First-principles data

Within PET-OMAD-S (machine-learned potential), CdSnS3 in Pnma is found to have a bulk modulus of 68 GPa.

Within PET-MAD-S 1.6 (machine-learned potential), MgZnSe2 in R-3m, No. 166 is found to have a bulk modulus of 71 GPa.

Within DFT-PBEsol, V3Re2WP6 in P-31m, No. 162 is found to have a bulk modulus of 228 GPa.

Within DFT-HSE06, K4ZnSb2 in R-3m, No. 166 is found to have a bulk modulus of 13 GPa.

Co4S3OCl4 in P3m1, No. 156 was studied in rVV10, where its bulk modulus equals 44 GPa.

Within DFT-PBEsol, Cs2PdCl6 in Fm-3m is found to have a bulk modulus of 12 GPa.

Within PET-OMat-S (machine-learned potential), Ag2HgPbTe4 in I-42m, No. 121 is found to have a bulk modulus of 35 GPa.

Within GFN1-xTB (tight binding), In2GaAl2P5 in I-4m2, No. 119 is found to have a bulk modulus of 71 GPa.

YCoNiB2 in I-4m2, No. 119 was studied in DFT-PBEsol, where its bulk modulus equals 151 GPa.

Within DFT-r2SCAN, GaAl5N5Sb in R3, No. 146 is found to have a bulk modulus of 147 GPa.

Within DFT-PBEsol, Y3AgAl3Si2 in P-62m, No. 189 is found to have a bulk modulus of 92 GPa.

Within DFT-PBEsol, Li2BaI4 in C2/m, No. 12 (remark: doubtful: it relaxed to a cell whose proportions differ from the given one's by over 8%) is found to have a bulk modulus of 7 GPa.

Sc2Te in P-3m1, No. 164 was studied in MACE-MPA-0 (machine-learned potential), where its bulk modulus equals 50 GPa.

PtSi in P4/nmm was studied in DFT-PBEsol, where its bulk modulus equals 203 GPa.

Within MACE-MPA-0 (machine-learned potential), Pb3SnS2Se2 in R-3m, No. 166 is found to have a bulk modulus of 47 GPa.

TaTiSi in I4/mmm, No. 139 was studied in DFT-PBEsol, where its bulk modulus equals 187 GPa.